Computed values

Crystal  Case  Theory  Remark  Result
CH$_{2}$CN adsorbed on the Al/Co-terminated (110) surface of CoAl precovered with Al at 14.3 nm⁻²  0.91 nm² cell  optB88-vdW//rev-vdW-DF2  the same calculation in rev-vdW-DF2 missed its lab check on clean surfaces  ΔE$_{f}$ (vs. CH$_{4}$(g), NH$_{3}$(g), H$_{2}$(g)) 1.93 eV; adsorption energy relative to that on the clean surface (positive = destabilized) -0.39 eV
atomic C adsorbed on Ni-terminated δ-Ni2Si(100) (axes b < a < c) precovered with 13.4 Si per nm²  1.05 nm² cell  optB88-vdW//rev-vdW-DF2  the same calculation in rev-vdW-DF2 missed its lab check on clean surfaces  E$_{f}$ (vs. CH$_{4}$(g), H$_{2}$(g)) 1.90 eV; adsorption energy relative to that on the clean surface (positive = destabilized) -0.68 eV
interstitial H atom close to the interface between Al$_{2}$O$_{3}$ and 4H-SiC(0001)  3.8 Å into the amorphous Al2O3 from interface 2, the C face, (000-1), of 4H-SiC against Al2O3, bonded to 2 O at charge +1, bonded to 1 O at charge -1, Fermi level at the VBM of 4H-SiC, against H2 molecules  HSE06  one site in one model; includes a wider rearrangement of the stack; not checked against measurements  ΔE$_{f}$, charge state +1 -1.50 eV
C2 on Rh(111) with 3.0 preadsorbed CHC per nm²  1.01 nm² cell  rev-vdW-DF2  this method missed its lab check on clean surfaces  E$_{f}$ (vs. CH$_{4}$(g), H$_{2}$(g)) 3.80 eV; adsorption energy relative to that on the clean surface (positive = destabilized) 0.28 eV
CHCHNH$_{2}$ adsorbed on the (100) facet of NiAl with Al as the terminating layer  -  RPBE//rev-vdW-DF2  the same calculation in rev-vdW-DF2 missed its lab check  ΔE$_{f}$ (vs. CH$_{4}$(g), NH$_{3}$(g), H$_{2}$(g)) 1.57 eV
CH$_{2}$OH on Ru(0001) with 5.9 preadsorbed C$_{2}$H$_{5}$ per nm²  1.02 nm² cell  optB88-vdW//rev-vdW-DF2  the same calculation in rev-vdW-DF2 missed its lab check on clean surfaces  ΔE$_{f}$ (vs. CH$_{4}$(g), H$_{2}$O(g), H$_{2}$(g)) 1.56 eV; adsorption energy relative to that on the clean surface (positive = destabilized) 0.74 eV
SiH3 adsorbed on Si-terminated tetragonal MoSi2(112) precovered with 1.8 C6H6 per nm²  1.65 nm² cell  optB88-vdW//rev-vdW-DF2  the same calculation in rev-vdW-DF2 missed its lab check on clean surfaces; an adsorbed state may be short-lived  E$_{f}$ (vs. SiH$_{4}$(g), H$_{2}$(g)) -0.64 eV
Al/Cu-terminated θ-CuAl$_{2}$(101) with adsorbed cyclo[CH$_{2}$CH$_{2}$CH$_{2}$CH$_{2}$CH]  -  optB88-vdW//rev-vdW-DF2  the same calculation in rev-vdW-DF2 missed its lab check  E$_{f}$ (vs. CH$_{4}$(g), H$_{2}$(g)) 3.47 eV
CCH$_{2}$CH$_{2}$C adsorbed on the Ir(111) surface precovered with 3.9 × 10^14 N atoms/cm²  1.03 nm² cell  r2SCAN+rVV10//rev-vdW-DF2  the same calculation in rev-vdW-DF2 missed its lab check on clean surfaces  E$_{f}$ (vs. CH$_{4}$(g), H$_{2}$(g)) 3.77 eV; adsorption energy relative to that on the clean surface (positive = destabilized) 0.85 eV
Ti(HCl)Cp(NH)Cl2 adsorbed on N/Ti-terminated TiN(100)  -  RPBE//rev-vdW-DF2  the same calculation in rev-vdW-DF2 missed its lab check; a bond is so stretched that an adsorbate may be little more than its pieces; some starts fell apart, so it may be short-lived  formation energy with Ti(s), CH$_{4}$(g), HCl(g), NH$_{3}$(g) and H$_{2}$(g) as reference species 2.80 eV
substitutional aluminum (Al_Hf) near the interface in an amorphous HfO$_{2}$-on-Al$_{2}$O$_{3}$ stack, both layers amorphous  1.6 Å into the amorphous HfO2 from interface 2, at a site bonded to 7 O, Fermi level at the VBM of amorphous HfO2, against fcc Al and hcp Hf  HISS  one site in one model; includes a wider rearrangement of the stack; not converged with the cell's size; a hybrid's energy for a metal is a doubtful reference; not checked against measurements  ΔE$_{f}$, charge state -1 4.99 eV
interstitial O near the interface of orthorhombic Hf0.5Zr0.5O2(100) on amorphous SiO2  0.2 Å into the orthorhombic Hf0.5Zr0.5O2 from interface 1, bonded to 1 Hf + 2 Zr at charge +1, bonded to 1 Hf + 2 Zr at charge -2, Fermi level at the VBM of orthorhombic Hf0.5Zr0.5O2, against O2 molecules  r²SCAN  one site in one model; the defect moves or rebonds away from this site; not checked against measurements  ΔE$_{f}$, charge state +1 -0.09 eV; ΔE$_{f}$, charge state 0 0.88 eV; ΔE$_{f}$, charge state -1 2.64 eV; ΔE$_{f}$, charge state -2 3.16 eV
SiFI adsorbed on the Si/Ti termination of Ti$_{5}$Si$_{3}$(0001)  -  optB88-vdW//rev-vdW-DF2  the same calculation in rev-vdW-DF2 missed its lab check; the program warned about an electronic state  formation energy with HF(g), SiH$_{4}$(g), HI(g) and H$_{2}$(g) as reference species -3.90 eV
substitutional nitrogen (N_O) near the interface in an amorphous Al$_{2}$O$_{3}$-on-InGaZnO$_{4}$ stack, both layers amorphous  2.6 Å into the amorphous Al2O3 from interface 2, at a site bonded to 2 Al, Fermi level at the VBM of amorphous InGaZnO4, against N2 molecules and O2 molecules  HISS  one site in one model; includes a wider rearrangement of the stack; an unsure charge correction; its depth differs with its charge; not checked against measurements  ΔE$_{f}$, charge state +5 -4.76 eV
Si vacancy near the SiO$_{2}$ interface with fully relaxed (001)-oriented Si$_{0.25}$Ge$_{0.75}$  2.4 Å into the Si0.25Ge0.75 from interface 1, at a site bonded to 2 Ge + 2 Si, Fermi level at the VBM of Si0.25Ge0.75, against Si  HSE06  one site in one model; includes a wider rearrangement of the stack; not converged with the cell's size; not checked against measurements  ΔE$_{f}$, charge state -2 3.85 eV
V_Si near the SiO$_{2}$/Si$_{0.75}$Ge$_{0.25}$(110) interface (Si$_{0.75}$Ge$_{0.25}$ pseudomorphic to Si)  0.8 Å into the Si0.75Ge0.25 from interface 2, at a site bonded to 1 O + 3 Si, Fermi level at the VBM of Si0.75Ge0.25, against Si  r²SCAN  one site in one model; includes a wider rearrangement of the stack; not checked against measurements  ΔE$_{f}$, charge state -1 2.87 eV
hydrogen interstitial (H_i) in the vicinity of the Si(001)–SiO$_{2}$ interface (structural model 2)  0.1 Å into the Si from interface 1, bonded to 2 Si at charge +1, bonded to 1 Si at charge -1, Fermi level at the VBM of Si, against H2 molecules  HSE06  one site in one model; its depth differs with its charge; not checked against measurements  ΔE$_{f}$, charge state +1 0.47 eV
CH3C(C)(CH3)NH2 adsorbed on W(110)  -  r2SCAN+rVV10//rev-vdW-DF2  the same calculation in rev-vdW-DF2 missed its lab check  ΔE$_{f}$ (vs. CH$_{4}$(g), NH$_{3}$(g), H$_{2}$(g)) 1.39 eV
Ni(CH2CHCH2)Cp adsorbed on Si-terminated NiSi2(111) precovered with 2.6 N(CH3)2 per nm²  1.15 nm² cell  optB88-vdW//rev-vdW-DF2  the same calculation in rev-vdW-DF2 missed its lab check on clean surfaces  formation energy against Ni(CH2CHCH2)Cp(g) -1.48 eV; adsorption energy relative to that on the clean surface (positive = destabilized) 0.35 eV
O-site vacancy in 14:1 In:W amorphous oxide (cation atomic ratio)  mean over sites, Fermi level at the conduction band minimum, against ½O2  HSE06  a learned potential made the glass; not checked against measurements; single trapped electrons weren't searched, and may be lower in hybrids; some of its traps are shallow in r2SCAN, and may ionise in a larger cell; at some sites another trap is over 1 eV lower  ΔE$_{f}$ (charge 0) 3.37 eV
Al(CH3CH(CH2)CH3)(acac) adsorbed on Al/Ru-terminated RuAl(110)  acac: acetylacetonate  r2SCAN+rVV10//rev-vdW-DF2  the same calculation in rev-vdW-DF2 missed its lab check; the slab's lower magnetic state isn't used  formation energy w.r.t. Al(s) + CH$_{4}$(g) + H$_{2}$O(g) + H$_{2}$(g) 4.19 eV
vacant O site near the boundary between non-crystalline La$_{2}$O$_{3}$ and non-crystalline HfO$_{2}$  3.5 Å into the amorphous La2O3 from interface 1, at a site bonded to 4 La, Fermi level at the VBM of amorphous La2O3, against O2 molecules  HSE06  one site in one model; includes a wider rearrangement of the stack; not converged with the cell's size; not checked against measurements  ΔE$_{f}$, charge state +1 1.90 eV; ΔE$_{f}$, charge state 0 5.85 eV; ΔE$_{f}$, charge state -1 10.44 eV
substitutional zinc (Zn_Hf) near the interface in an amorphous HfO$_{2}$-on-In$_{3}$GaZn$_{2}$O$_{8}$ stack, both layers amorphous  0.9 Å into the amorphous HfO2 from interface 2, at a site bonded to 8 O, Fermi level at the VBM of amorphous In3GaZn2O8, against hcp Zn and hcp Hf  HISS  one site in one model; a hybrid's energy for a metal is a doubtful reference; not checked against measurements  ΔE$_{f}$, charge state -1 11.90 eV; ΔE$_{f}$, charge state -2 13.79 eV
amorphous gallium zinc oxide (Ga:Zn = 1:2 in atomic ratio) with interstitial oxygen  at a site where it rests at charge 0 as a peroxide ion, with O bonded to Zn at 1.97 Å, Zn at 2.04 Å, Zn at 2.20 Å, and O bonded to Zn at 2.01 Å, Ga at 2.20 Å, Zn at 2.50 Å, Fermi level at the conduction band minimum, against ½O2  HSE06 (relaxed in HSE06)  a learned potential made the glass; not checked against measurements, and a related check on crystals missed; one site in one model  ΔE$_{f}$ (charge -2) -1.81 eV
sulfur on the oxygen site near the a-SiO$_{2}$/1L-MoS$_{2}$ interface  4.1 Å into the amorphous SiO2 from interface 2, at a site bonded to 2 Si, Fermi level at the VBM of monolayer MoS2, against orthorhombic S8 and O2 molecules  HSE06+D3(BJ)  one site in one model; not checked against measurements  ΔE$_{f}$, charge state 0 3.21 eV
SiH$_{3}$SiHSiH$_{3}$ adsorbate on Co/Si-terminated CoSi(100) with a preadsorbed Me-amd density of 3.2 nm⁻²  1.56 nm² cell, Me-amd: N,N'-dimethylacetamidinate  r2SCAN+rVV10//rev-vdW-DF2  the same calculation in rev-vdW-DF2 missed its lab check on clean surfaces; the layer has a lower arrangement that the search missed; the slab's lower magnetic state isn't used  E$_{f}$ (vs. SiH$_{4}$(g), H$_{2}$(g)) -0.05 eV
COOH adsorbed on the Mo(321) surface precovered with 5.4 × 10^14 I atoms/cm²  1.11 nm² cell  RPBE//rev-vdW-DF2  the same calculation in rev-vdW-DF2 missed its lab check on clean surfaces  ΔE$_{f}$ (vs. H$_{2}$O(g), CH$_{4}$(g), H$_{2}$(g)) 2.60 eV; adsorption energy relative to that on the clean surface (positive = destabilized) 1.38 eV
H at an interstitial site near the interface between (001)-oriented bixbyite In$_{2}$O$_{3}$ and an amorphous Al$_{2}$O$_{3}$ overlayer  0.6 Å into the amorphous Al2O3 from interface 2, bonded to 1 O at charge +1, bonded to 2 Al at charge -1, Fermi level at the VBM of bixbyite In2O3, against H2 molecules  HISS  one site in one model; its depth differs with its charge; not checked against measurements  ΔE$_{f}$, charge state -1 5.24 eV
Al vacancy near the interface of Si$_{3}$N$_{4}$ deposited on the polar faces of Al$_{0.25}$Ga$_{0.75}$N  5.8 Å into the Al0.25Ga0.75N from interface 1, the metal face, (0001), of Al0.25Ga0.75N against Si3N4, at a site bonded to 4 N, Fermi level at the VBM of Al0.25Ga0.75N, against fcc Al  HISS  one site in one model; a broken-symmetry spin state; a hybrid's energy for a metal is a doubtful reference; not checked against measurements  ΔE$_{f}$, charge state +1 8.55 eV
H interstitial near the interface of SiO$_{2}$ and Si$_{0.5}$Ge$_{0.5}$(001) strained to Si  5.4 Å into the amorphous SiO2 from interface 1, bonded to 1 O at charge +1, bonded to 1 Si at charge -1, Fermi level at the VBM of Si0.5Ge0.5, against H2 molecules  HSE06  one site in one model; its depth differs with its charge; not checked against measurements  ΔE$_{f}$, charge state +1 1.33 eV; ΔE$_{f}$, charge state -1 2.20 eV
an N vacancy near the interface of Si3N4 on GaN(1-100)  0.5 Å into the GaN from interface 2, at a site bonded to 3 Ga + 1 Si, Fermi level at the VBM of GaN, against N2 molecules  r²SCAN  one site in one model; not checked against measurements  ΔE$_{f}$, charge state +1 2.59 eV; ΔE$_{f}$, charge state 0 4.36 eV; ΔE$_{f}$, charge state -1 6.27 eV; ΔE$_{f}$, charge state -2 9.78 eV; ΔE$_{f}$, charge state -3 13.24 eV
[CH3][N]1[Si]2[N]([CH3])[C]12[CH3] adsorbed on Ni(111)  -  RPBE//rev-vdW-DF2  the same calculation in rev-vdW-DF2 missed its lab check  formation energy with CH$_{4}$(g), NH$_{3}$(g), SiH$_{4}$(g) and H$_{2}$(g) as reference species 3.93 eV